First-principles data

Calculations on Mo2Co5Rh intermetallic (Amm2) with hybrid DFT (HSE06) yield an electronic density of states near the Fermi level (within about 0.2 eV) of 0.439 states/eV per atom, a spin polarization near the Fermi level of 26.81 % and a maximum site-projected spin moment of 1.708 μB. With DFT (r2SCAN), we obtain for SrBaZrVO6 (F-43m) an electronic density of states near the Fermi level (within about 0.2 eV) of 0.337 states/eV per atom, a spin polarization near the Fermi level of 100 % and a maximum site-projected spin moment of 0.980 μB. Calculations on the lanthanum tantalum platinum silicide La2TaPt4Si3 (P-4m2) (at the lattice parameters of Ca2TaPt4Si3) with DFT-PBEsol yield an electronic density of states near the Fermi level (within about 0.2 eV) of 0.673 states/eV per atom, a Voigt–Reuss–Hill shear modulus of 44.46 GPa, a Hill-averaged Young's modulus of 123.8 GPa, an elastic stiffness c11 of 254.3 GPa, an elastic stiffness c12 of 127.5 GPa and an elastic stiffness c13 of 180.4 GPa. Calculations on Mg2Sc2Pt3 intermetallic (R-3m) with hybrid DFT (HSE06) yield an electronic density of states near the Fermi level (within about 0.2 eV) of 0.444 states/eV per atom.